crystal  symmetry  theory  result  experimental value
NiVO2  P21/m  DFT-r2SCAN  density 5.42 g/cm³; energy above competing phases 167 meV/atom; cohesive energy 5.57 eV/atom; states at Fermi level 0.22 per eV per atom  -
triclinic Co<sub>5</sub>PSi<sub>9</sub>  P-1  DFT-r2SCAN  density 5.15 g/cm³; energy above competing phases 13 meV/atom; cohesive energy 5.00 eV/atom; states at Fermi level 0.27 per eV per atom  -
cubic LiPtTlZr  F-43m  r2SCAN+rVV10  density 11.88 g/cm³; cohesive energy 4.67 eV/atom  -
monoclinic Co<sub>3</sub>HoO<sub>6</sub>  C2/m  DFT-r2SCAN  density 6.83 g/cm³; energy above competing phases 0 meV/atom  -
rocksalt scandium monosulfide  -  DFT-PBEsol  density 3.75 g/cm³; energy above competing phases 19 meV/atom; states at Fermi level 0.50 per eV per atom  density = 3.59 g/cm³ (pycnometry)
monoclinic PtTe<sub>3</sub>  C2/m  r2SCAN+rVV10  density 9.16 g/cm³; cohesive energy 3.60 eV/atom; states at Fermi level 0.561 per eV per atom  -
hexagonal copper(I) telluride  P6<sub>3</sub>/mmc  DFT-r2SCAN  density 7.99 g/cm³; energy above competing phases 266 meV/atom; cohesive energy 3.16 eV/atom; states at Fermi level 0.54 per eV per atom  Cu2Te (hexagonal, P6/mmm): density = 7.27 g/cm³; Cu2Te (phase not stated): cohesive energy = 3.18 eV per atom (heats of formation)
CoAu3  P-6m2  DFT-r2SCAN  density 16.57 g/cm³; cohesive energy 3.60 eV/atom; states at Fermi level 0.432 per eV per atom  -
Sr8Zr2Ta19Fe19Co2Sb21S8  P3m1  DFT-r2SCAN  density 9.02 g/cm³; energy above competing phases 27 meV/atom  -
ThCr2Si2-type Pd<sub>2</sub>Sb<sub>2</sub>Sr  I4/mmm  r2SCAN+rVV10  density 7.71 g/cm³; energy above competing phases 15 meV/atom; cohesive energy 4.10 eV/atom; states at Fermi level 0.35 per eV per atom  -
zincblende boron bismuthide  -  r2SCAN+rVV10  density 8.92 g/cm³; energy above competing phases 754 meV/atom; cohesive energy 3.67 eV/atom  -
triclinic B<sub>4</sub>O<sub>12</sub>Sr<sub>2</sub>TiZr  P-1  DFT-r2SCAN  density 3.89 g/cm³; cohesive energy 6.75 eV/atom  -
tetragonal GaGe<sub>2</sub>  I4<sub>1</sub>/amd  DFT-r2SCAN  density 5.14 g/cm³; energy above competing phases 81 meV/atom; cohesive energy 3.44 eV/atom; states at Fermi level 0.31 per eV per atom  -
triclinic In<sub>2</sub>Ir<sub>4</sub>Sn<sub>5</sub>Te<sub>6</sub>  P1  DFT-r2SCAN  density 9.21 g/cm³; energy above competing phases 69 meV/atom; cohesive energy 4.09 eV/atom  -
rhombohedral AuO<sub>2</sub>Sc  R-3m  DFT-r2SCAN  density 8.24 g/cm³; energy above competing phases 18 meV/atom; cohesive energy 5.71 eV/atom  -
Ni14O15  C2/m  DFT-r2SCAN  density 6.65 g/cm³; energy above competing phases 38 meV/atom; cohesive energy 4.84 eV/atom; states at Fermi level 0.45 per eV per atom  -
orthorhombic rhodium germanide  -  DFT-r2SCAN  density 9.65 g/cm³; energy above competing phases -58 meV/atom; cohesive energy 5.22 eV/atom; states at Fermi level 0.46 per eV per atom  density = 9.7 g/cm³ (experimental, not X-ray)
tetragonal As<sub>4</sub>GaGe<sub>2</sub>Li  I-42m  DFT-r2SCAN  density 4.79 g/cm³; energy above competing phases 44 meV/atom; cohesive energy 3.21 eV/atom  -
trigonal Mo<sub>2</sub>O<sub>7</sub>Si<sub>2</sub>  P-31m  r2SCAN+U  density 4.08 g/cm³; energy above competing phases 14 meV/atom  -
monoclinic GdMo<sub>5</sub>O<sub>8</sub>  P2<sub>1</sub>/c  r2SCAN+U  density 7.15 g/cm³; energy above competing phases 200 meV/atom  -
CrAl4  Im-3m  DFT-r2SCAN  density 2.93 g/cm³; energy above competing phases 216 meV/atom; cohesive energy 3.52 eV/atom  -
triclinic Bi<sub>2</sub>Cl<sub>2</sub>IO<sub>2</sub>  P-1  r2SCAN+rVV10  density 6.42 g/cm³; energy above competing phases 51 meV/atom; cohesive energy 3.36 eV/atom  -
cubic Ga<sub>5</sub>O<sub>8</sub>Zn  F-43m  DFT-r2SCAN  density 6.06 g/cm³; energy above competing phases 103 meV/atom; cohesive energy 4.64 eV/atom; states at Fermi level 0.08 per eV per atom  -
monoclinic Pd<sub>9</sub>Sb<sub>3</sub>Sr<sub>2</sub>  C2/c  DFT-r2SCAN  density 9.24 g/cm³; energy above competing phases -19 meV/atom; cohesive energy 4.09 eV/atom; states at Fermi level 0.45 per eV per atom  -